DFT results

Ag13In3 intermetallic [Amm2], neutral V_Ag (site 5 of 7), 32-atom cell; r²SCAN; density of electronic states g(E) within roughly 0.4 eV on either side of the Fermi level: 0.261 states/eV per atom
Mg7In intermetallic [Fm-3m]; HSE12 (remark: doubtful); density of electronic states g(E) within roughly 0.4 eV on either side of the Fermi level: 0.335 states/eV per atom
CaTi2O4 [Cmcm], Li substituting for Ti, 1 in 12; r2SCAN+D3(BJ)+SOC; density of electronic states g(E) within roughly 0.4 eV on either side of the Fermi level: 0.332 states/eV per atom
Zr5Sn4 intermetallic [P6_3/mcm], Pb_Sn (8-fold site), 12.5% Pb; rSCAN; density of electronic states g(E) within roughly 0.4 eV on either side of the Fermi level: 0.559 states/eV per atom
Sc2HfN2 [R-3m]; vdW-DF2; density of electronic states g(E) within roughly 0.4 eV on either side of the Fermi level: 0.591 states/eV per atom
As1 S2 Sb2 [C2/m], Pt_Sb (3-fold site), 1 in 12; rVV10; density of electronic states g(E) within roughly 0.4 eV on either side of the Fermi level: 0.143 states/eV per atom
barium zinc silicide (Ba2ZnSi3) [Fmmm], Cu_Zn, 1 in 4; HSE06; density of electronic states g(E) within roughly 0.4 eV on either side of the Fermi level: 0.337 states/eV per atom
delta′-NbN [P6_3/mmc], Zn_Nb, 1 in 18; HSE06; density of electronic states g(E) within roughly 0.4 eV on either side of the Fermi level: 0.191 states/eV per atom
NdNi2P2 [I4/mmm], Ca substituting for Nd, 1 in 5; HSE06; density of electronic states g(E) within roughly 0.4 eV on either side of the Fermi level: 0.265 states/eV per atom; spin polarization around the Fermi energy: 0.57 %; total magnetization of the cell: 11.82 μ_B; maximum local spin moment: 3.004 μ_B
VMo2S4 [P-1], Ta substituting for V, 1 in 4; HSE06 (remark: doubtful: the cells may differ in a second way, such as a distortion that only some of them made, so their differences needn't come from the stated change); density of electronic states g(E) within roughly 0.4 eV on either side of the Fermi level: 0.106 states/eV per atom
Ir5Sn7 intermetallic [I4mm], Bi_Sn (site 1 of 3), 1 in 21; HSE12; density of electronic states g(E) within roughly 0.4 eV on either side of the Fermi level: 0.206 states/eV per atom
LaAg3Al2 intermetallic [P6/mmm], Au_Ag, 16.7% Au; HSE06; density of electronic states g(E) within roughly 0.4 eV on either side of the Fermi level: 0.422 states/eV per atom
half-Heusler YbPdBi, neutral Pd_i, 24-atom cell; HSE06 (remark: doubtful); density of electronic states g(E) within roughly 0.4 eV on either side of the Fermi level: 0.883 states/eV per atom
C1 Mo4 N7 Zr4 [Pm]; r2SCAN+SOC; density of electronic states g(E) within roughly 0.4 eV on either side of the Fermi level: 0.394 states/eV per atom
Ti2In2AgAl3 intermetallic [Pmmm]; r²SCAN; density of electronic states g(E) within roughly 0.4 eV on either side of the Fermi level: 0.390 states/eV per atom; ΔE_mix vs. Pmmm Ti2Ag3Al3 and Pmmm Ti2In3Al3: -87 meV per atom
C1 N1 Nb2 [Cmc2_1], S_N, 1 in 8; HSE03; density of electronic states g(E) within roughly 0.4 eV on either side of the Fermi level: 0.424 states/eV per atom
TiCrCo2 [P4/mmm], neutral Ti vacancy, 32-atom cell; PBEsol; density of electronic states g(E) within roughly 0.4 eV on either side of the Fermi level: 0.916 states/eV per atom; spin polarization around the Fermi energy: 62.76 %; total magnetization of the cell: 29.15 μ_B; maximum local spin moment: 2.118 μ_B
Y2Cu4AlGe3 [P-4m2], In substituting for Al, 1 in 4; r²SCAN; density of electronic states g(E) within roughly 0.4 eV on either side of the Fermi level: 0.307 states/eV per atom
barium chromium nitride (Ba3CrN3) [P6_3/m]; r2SCAN+rVV10; density of electronic states g(E) within roughly 0.4 eV on either side of the Fermi level: 0.176 states/eV per atom
Hf3Pd3Zn2 intermetallic [P6_3/mcm], In_Zn, 1 in 8; HSE06 (remark: doubtful: the average over energy may be far from the value at the Fermi level itself, and can even change the other way); density of electronic states g(E) within roughly 0.4 eV on either side of the Fermi level: 0.492 states/eV per atom
S1 Se7 Ta2 W2 [P3m1], neutral V_W (next to 6 Se), 48-atom cell; r2SCAN+rVV10; density of electronic states g(E) within roughly 0.4 eV on either side of the Fermi level: 0.473 states/eV per atom
anti-CdI2-type Ti2O, Pb_Ti, 1 in 18; TM; density of electronic states g(E) within roughly 0.4 eV on either side of the Fermi level: 0.438 states/eV per atom
orthorhombic SrCuO2, Sn_Cu, 1 in 8; HSE06 (remark: doubtful: the cell isn't fully relaxed); density of electronic states g(E) within roughly 0.4 eV on either side of the Fermi level: 0.108 states/eV per atom
As1 La6 P2 Te3 [P-1]; HSE06; density of electronic states g(E) within roughly 0.4 eV on either side of the Fermi level: 0.340 states/eV per atom